Relaxed structures from a DFT study of N on O's site near the interface of amorphous HfO2 on amorphous InGa3Zn2O8

They can include metastable forms and reference structures, such as a clean host or a free molecule. Learned potentials proposed many of the starting structures, and made any amorphous part.

A periodic cell (Ga60Hf80In20NO319Zn40, net moment 1 μB), relaxed in HSE06:
520
Lattice="11 11 0 -11 11 0 0 0 25.96" pbc="T T T"
O -4.703 8.387 0.001
O 6.24 8.43 0.02
Ga 0.869 4.876 0.18
Ga 0.851 15.827 0.153
O 0.637 1.346 0.387
O 0.635 12.338 0.388
Ga -9.208 9.342 0.561
Ga 1.802 9.382 0.558
O 4.48 5.767 0.739
O -6.712 10.99 0.654
O 4.295 10.992 0.665
O 4.527 16.745 0.725
O 0.555 8.05 0.795
O -0.746 5.864 0.942
O -7.562 8.457 0.892
O 3.43 8.476 0.923
O -0.719 16.824 0.917
O 0.456 19.096 0.863
Zn -6.246 12.901 0.984
Zn 4.769 12.886 1.003
In -1.243 2.433 1.114
In -1.26 13.454 1.09
O 7.722 9.947 1.306
O -3.301 9.993 1.286
O 1.83 16.507 1.629
O 1.808 5.514 1.678
O -3.81 5.868 1.714
Zn 7.303 11.831 1.709
Zn -3.724 11.879 1.689
O -3.839 16.848 1.706
Zn -3.912 7.982 1.782
Zn 7.055 7.962 1.777
In -1.239 9.847 1.846
In -1.212 20.779 1.825
O -9.952 10.371 1.942
O 0.996 10.363 1.944
Ga -6.505 9.78 2.088
Ga 4.49 9.774 2.096
Ga -9.597 12.286 2.142
Ga 1.386 12.294 2.141
O -4.794 13.626 2.134
O 6.227 13.609 2.145
Zn -5.314 15.588 2.102
Zn 5.722 15.569 2.085
O -7.852 13.029 2.183
O 3.139 13.026 2.179
Ga 0.514 17.755 2.249
Ga 0.485 6.781 2.259
O -1.961 7.827 2.342
O 0.585 3.014 2.407
O 0.577 14.035 2.375
In 3.471 17.759 2.435
O -2.013 18.746 2.356
Ga -2.107 5.598 2.535
In 3.438 6.78 2.458
O 9.346 11.843 2.475
O -1.67 11.884 2.474
O -2.114 14.739 2.531
O -2.101 3.716 2.559
Ga -2.128 16.626 2.551
Zn 2.604 3.844 2.707
Zn 2.614 14.848 2.673
O -5.782 8.082 2.84
O 5.199 8.078 2.874
O 5.765 11.043 2.989
O -5.236 11.056 2.976
O 1.729 18.841 3.119
O 1.681 7.856 3.158
O 4.197 4.928 3.373
O 4.229 15.905 3.35
O -0.421 5.783 3.54
O -7.661 10.161 3.469
O 3.309 10.179 3.454
O -0.411 16.793 3.531
Zn 7.557 13.847 3.631
Zn -3.452 13.883 3.619
Ga -9.492 9.647 3.715
Ga 1.48 9.662 3.734
Zn -6.957 12.007 3.704
Zn 4.034 12.009 3.7
Ga 0.143 4.06 3.894
Ga 0.155 15.07 3.875
O -0.726 9.67 4.001
O -0.718 20.616 3.959
O -9.84 11.734 4.078
O 1.143 11.763 4.069
O -2.82 6.066 4.286
O -2.811 17.031 4.331
In -1.957 7.971 4.492
Ga 6.73 10.637 4.477
Ga -4.262 10.667 4.465
In -0.94 11.813 4.526
In 10.075 11.764 4.499
O 1.894 15.284 4.531
In -1.975 18.949 4.499
O 1.872 4.286 4.568
Ga -5.554 7.883 4.688
Ga 5.422 7.867 4.728
O -3.911 8.899 4.659
O 7.075 8.873 4.688
O 3.459 6.926 4.885
O 8.012 11.949 4.947
O -3.005 12 4.934
O 3.469 17.891 4.859
O -0.759 2.933 5.033
O -0.774 13.982 5.021
O -4.444 14.601 5.051
O 6.598 14.572 5.083
Ga 3.46 16.049 5.135
Ga 3.426 5.081 5.159
O 3.678 12.949 5.278
O -7.347 12.955 5.269
Ga -3.784 5.196 5.542
O 1.6 9.333 5.594
Ga -3.791 16.184 5.595
O 1.594 20.289 5.564
O -5.103 6.443 5.693
O 5.887 6.435 5.74
O -5.153 11.242 5.961
O 5.866 11.219 5.992
In -9.114 12.231 6.015
In 1.889 12.23 6.005
Ga 2.743 8.049 6.136
Zn -5.973 13.932 6.138
Ga 2.759 19.026 6.09
Zn 5.069 13.89 6.162
O -6.436 8.696 6.297
O -1.261 7.894 6.439
O 4.558 8.699 6.356
O -1.292 18.898 6.454
O -0.22 0.295 6.551
O -0.211 11.36 6.586
Zn -0.017 9.354 6.694
Zn 0.008 20.298 6.684
Ga -0.561 3.371 6.799
O 4.013 4.541 6.831
Ga -3.594 12.142 6.769
Ga 7.437 12.084 6.777
Ga -0.571 14.422 6.792
O 4.078 15.53 6.808
Ga -6.276 10.374 7.087
Ga 4.737 10.379 7.136
O -0.45 5.123 7.239
O 1.065 13.683 7.249
O 1.025 2.589 7.337
O -3.048 5.171 7.258
O -3.061 16.162 7.313
O -0.462 16.166 7.279
Zn 5.631 7.224 7.439
Zn -5.327 7.261 7.383
O -7.994 10.986 7.378
O 3.031 11.026 7.394
O -4.742 13.363 7.525
O -1.92 2.304 7.576
Ga -1.875 6.602 7.595
O 6.311 13.31 7.574
O -1.934 13.374 7.556
Ga -1.909 17.61 7.616
O 2.044 7.416 7.707
O -2.703 10.763 7.714
O 2.045 18.458 7.684
O 8.286 10.745 7.806
Zn 0.936 5.867 8.232
O -3.591 7.643 8.191
O 7.379 7.65 8.236
Ga 9.904 11.622 8.197
Ga -1.162 11.72 8.212
Zn 0.93 16.924 8.236
O 0.444 9.762 8.644
O -5.245 10.347 8.583
In -3.321 3.59 8.665
O 5.755 10.414 8.652
Ga 4.24 15.686 8.727
O 0.394 20.81 8.67
Ga 4.184 4.664 8.757
Ga -3.539 9.421 8.802
In -3.366 14.576 8.785
O -6.433 6.683 8.857
O 4.508 6.674 8.908
Ga 7.413 9.404 8.872
Ga -8.809 10.341 8.902
Ga 2.198 10.34 8.894
Zn 1.887 13.611 8.902
Zn 1.776 2.632 9.036
O 3.819 13.9 9.147
O -0.782 6.833 9.177
Zn -5.529 12.514 9.158
Zn 5.431 12.566 9.225
O -7.246 13.87 9.172
O -0.822 17.915 9.198
Ga 2.865 18.418 9.408
Ga 2.822 7.394 9.46
O 6.023 15.642 9.54
O -5.035 15.657 9.499
O 2.419 16.511 9.537
O 2.35 5.45 9.592
O -7.548 9.188 9.588
O 3.437 9.185 9.608
O -3.71 12.782 9.78
O 1.932 11.792 9.942
Ga -0.265 8.648 9.96
O -2.031 9.231 10.006
O -9.031 11.764 9.995
O 9.898 11.962 10.034
O -1.071 12.056 10.041
Ga -0.292 19.691 10.016
O 8.915 9.298 10.147
O 7.165 13.038 10.09
In -4.687 6.642 10.166
In 6.265 6.611 10.218
O -2.137 4.118 10.439
O -4.558 8.824 10.463
O 6.374 8.809 10.504
O -2.102 15.126 10.507
Ga -1.431 5.823 10.639
O 1.321 7.818 10.62
O 1.274 14.226 10.619
O 1.342 18.833 10.588
Ga -6.116 9.883 10.652
Ga 4.832 9.912 10.702
Ga -1.444 16.88 10.655
O 1.103 3.132 10.764
O -6.14 11.701 10.779
O 4.754 11.74 10.826
Ga 8.295 11.905 10.994
Ga -2.745 11.994 11.036
O -2.848 6.802 11.123
Zn -10.51 11.437 11.138
Zn 0.496 11.365 11.123
In -7.644 13 11.219
O -2.89 17.801 11.181
In 3.219 13.026 11.257
Ga 1.919 15.915 11.308
Ga 1.826 4.798 11.385
Ga -2.998 8.714 11.601
Zn 7.249 14.449 11.561
O 0.05 16.381 11.58
O 3.512 4.027 11.726
O -0.03 5.301 11.682
Ga 7.906 8.783 11.682
In -0.508 14.167 11.71
O 3.521 15.034 11.738
O 0.016 9.58 11.843
O -5.873 6.618 11.886
O 5.04 6.675 11.904
O 0.072 20.577 11.851
In -0.72 3.12 12.025
O -2.962 10.548 12.155
O 7.628 10.671 12.181
O -6.448 9.393 12.383
O 4.471 9.441 12.434
Zn -3.153 14.892 12.446
Ga 1.047 8.066 12.516
O 8.369 13.058 12.492
Ga 1.12 19.009 12.483
Ga 4.68 5.068 12.596
O -3.167 12.965 12.578
Ga 4.765 16.013 12.57
O -0.289 12.305 12.656
O -0.012 1.267 12.825
O 2.064 6.357 12.842
O 2.113 17.295 12.804
O -8.189 11.962 12.934
O 2.489 11.971 12.887
O 6.189 14.954 13.006
Zn -1.163 10.524 13.135
O -4.83 15.208 13.149
Zn -5.304 8.05 13.177
Zn 5.634 8.092 13.191
O 1.049 14.642 13.245
O 1.26 3.713 13.348
O -3.407 8.191 13.31
O -0.479 7.369 13.383
O 7.561 8.214 13.369
O -0.427 18.346 13.392
Zn 10.372 10.405 13.454
Zn -7.571 10.204 13.61
Zn 3.288 10.313 13.569
N -1.62 15.302 13.588
O -1.315 4.17 13.798
Hf 0.256 16.449 13.823
Hf 0.216 5.512 13.855
Hf 7.381 11.796 14.047
O 2.092 19.583 14.036
Hf 1.543 1.945 14.105
O 1.992 8.675 14.087
Hf -3.814 11.866 14.178
Hf 1.225 12.854 14.202
O 4.194 5.24 14.441
O 4.315 16.192 14.41
Zn -2.132 7.432 14.521
Zn -2.063 18.453 14.498
Hf 3.105 6.956 14.704
O -2.243 10.694 14.748
O 8.881 10.682 14.675
Hf 3.176 17.896 14.701
O 5.62 12.881 14.836
O -5.505 13.026 14.774
O -6.093 7.914 14.955
O 4.9 7.887 14.979
O -10.559 10.717 15.092
Hf 5.708 14.902 15.086
O 0.479 11.078 15.207
Hf -5.375 15.018 15.154
O 6.205 10.475 15.258
O -5.059 10.585 15.295
O 8.404 13.114 15.314
O -0.45 13.473 15.263
O 1.654 16.669 15.324
O 1.61 5.686 15.353
O -7.82 10.564 15.503
O 3.175 10.651 15.481
O -2.935 13.094 15.489
O -3.714 4.991 15.576
O -0.968 5.923 15.605
O -8.059 13.429 15.56
O 2.465 13.59 15.559
O -0.874 16.764 15.602
O 0.337 2.154 15.748
O -3.744 16 15.713
Hf -1.894 4.056 15.792
Hf -1.848 14.951 15.825
Hf -1.282 11.845 16.088
Hf 9.88 11.813 16.09
O -3.094 7.864 16.156
Hf 1.471 9.543 16.151
Hf -6.524 11.931 16.179
O -2.95 18.834 16.16
Hf 1.534 20.418 16.168
Hf 4.779 11.58 16.271
Hf 6.22 8.702 16.395
Hf -4.886 8.842 16.432
O 2.633 7.698 16.582
O 2.682 18.655 16.597
O -0.054 8.103 16.677
O -0.035 19.035 16.74
O -0.075 4.104 17.047
Hf 0.64 6.204 17.051
O 5.383 14.943 17.062
O 0.11 14.975 17.135
Hf 0.696 17.141 17.065
Hf 1.756 2.963 17.175
O -5.67 14.992 17.157
Hf 1.988 14.069 17.374
O -0.874 10.356 17.474
O 10.034 10.364 17.519
O -5.556 7.183 17.558
O 5.511 7.172 17.607
O 4.85 9.786 17.578
O -5.123 12.191 17.634
O -2.584 4.281 17.705
Hf -1.9 8.493 17.721
O 6.126 12.178 17.673
O -2.477 15.261 17.739
Hf -4.175 5.626 17.787
Hf -4.127 16.531 17.841
Hf -1.866 19.449 17.811
O -1.506 1.848 17.855
O -6.105 9.707 17.913
O -3.536 9.719 17.862
O 2.179 9.999 17.909
O -8.877 10.087 17.895
O -1.48 12.806 17.91
O 3.622 12.805 17.86
O -7.577 12.855 17.937
O 2.135 4.814 17.991
O 7.425 9.57 17.982
O 2.287 15.97 18.027
Hf -7.347 8.079 18.446
Hf 3.653 8.089 18.386
O 1.124 12.645 18.509
O 0.968 1.728 18.579
O -2.782 6.854 18.674
O -2.759 17.786 18.725
Hf -5.768 13.797 18.843
Hf 5.362 13.806 18.813
Hf -0.98 3.663 18.892
O -0.26 5.772 18.897
Hf -0.898 14.594 18.93
O -0.223 16.725 18.919
O 1.667 7.516 19.002
O 1.655 18.539 19.035
Hf -4.589 10.941 19.22
Hf -0.87 11.362 19.233
Hf 10.144 11.477 19.219
Hf 6.554 10.973 19.296
Hf 2.752 11.43 19.3
Hf -8.344 11.463 19.361
O 6.078 15.774 19.412
O -0.879 8.443 19.526
O -4.805 15.636 19.521
O 3.833 6.403 19.625
O -0.869 19.377 19.598
O 3.842 17.488 19.721
O -4.102 13.038 19.803
Hf 1.776 5.618 19.895
O 6.994 13.1 19.856
O 3.436 9.405 20.03
O -6.4 11.93 20.016
O 4.726 11.907 19.973
Hf 1.793 16.655 19.95
O -7.739 9.434 20.105
O -2.616 10.78 20.086
O 8.457 10.805 20.14
O -2.164 4.544 20.247
O 0.843 10.744 20.183
O -10.224 10.755 20.193
O 0.865 14.822 20.226
O 0.713 3.905 20.306
O -2.067 15.461 20.34
Hf -1.554 6.503 20.431
O -1.004 13.014 20.433
O 4.239 14.412 20.423
O -1.154 2.109 20.468
Hf 0.925 8.742 20.512
O -6.836 14.45 20.458
Hf -1.536 17.466 20.471
Hf 0.946 19.759 20.564
O -4.857 9.759 20.935
O 6.217 9.757 20.946
O 2.458 12.535 21.094
O -8.68 12.62 21.138
Hf 4.702 5.339 21.198
Hf -3.513 14.322 21.241
Hf 4.757 16.313 21.174
O 0.391 6.79 21.269
O -2.941 7.695 21.317
Hf 7.664 14.269 21.338
O 0.411 17.743 21.301
O -2.914 18.674 21.357
Hf 0.662 13.231 21.489
Hf 0.529 2.334 21.56
O 2.643 5.609 21.731
Hf -2.898 9.638 21.793
Hf 8.165 9.617 21.83
O 2.673 16.566 21.765
Hf -6.627 9.04 21.869
Hf 4.428 9.058 21.858
O -0.737 9.476 21.913
O -4.356 4.905 21.981
O -5.694 7.177 22.019
O 5.285 7.194 22.004
Hf -6.836 13.012 22.021
Hf 4.272 12.998 22.002
O -4.41 15.945 22.034
O -0.676 20.439 21.982
O 2.304 8.447 22.087
O 2.297 19.407 22.149
O -1.876 5.699 22.451
O -6.802 10.958 22.527
O 4.302 10.967 22.533
O 6.272 13.147 22.532
O -4.83 13.172 22.5
O -1.889 16.731 22.545
Hf -3.762 6.681 22.937
O -2.363 13.802 22.855
O -6.806 14.985 22.913
O 4.266 14.956 22.896
O -2.263 2.823 22.985
Hf -3.776 17.703 22.983
O 0.472 3.51 23.15
Hf 1.642 6.792 23.062
O 0.503 14.422 23.077
Hf 1.642 17.742 23.095
O 0.464 11.909 23.207
O 0.425 0.957 23.252
O -3.795 8.712 23.482
O 7.14 8.755 23.457
O 8.713 10.733 23.507
O -2.327 10.758 23.479
Hf -0.347 10.156 23.723
Hf -1.313 15.278 23.778
Hf -0.284 21.147 23.785
Hf -1.351 4.425 23.908
O 0.338 8.226 23.949
O -6.722 8.922 24.015
O 4.25 8.925 24.013
O -7.847 12.708 24.035
O 3.188 12.703 24
O 0.38 19.191 24.007
O 3.096 6.374 24.395
Hf -3.918 13.234 24.383
Hf 7.118 13.215 24.444
O 3.111 17.347 24.42
O 0.318 5.817 24.511
O -5.202 5.967 24.461
O 5.776 5.985 24.49
O 0.289 16.76 24.478
Hf -7.087 10.856 24.561
Hf 3.956 10.86 24.564
Hf 1.259 2.208 24.68
O -2.498 6.567 24.71
O -4.928 11.324 24.674
O 6.107 11.317 24.721
Hf 1.292 13.142 24.663
Hf 4.136 4.508 24.792
Hf 4.147 15.477 24.776
O -2.61 17.78 24.792
O -9.093 10.281 24.961
O 1.942 10.334 24.973
O -2.961 14.982 24.97
O -2.983 3.956 25.067
Hf 7.516 9.934 25.14
Hf -3.507 9.965 25.13
Hf -0.799 7.384 25.391
Hf -6.359 7.455 25.357
Hf 4.611 7.471 25.375
O -5.582 14.027 25.398
O 5.417 14.007 25.416
O 2.324 14.809 25.442
Hf -0.811 18.334 25.386
O 2.329 3.84 25.48
O -1.396 9.423 25.496
O -0.33 14.463 25.484
O -1.371 20.422 25.51
O -0.328 3.52 25.552
Zn -3.792 5.521 25.81
Zn -3.757 16.508 25.799
O -2.798 12.348 25.871
O 8.237 12.319 25.91
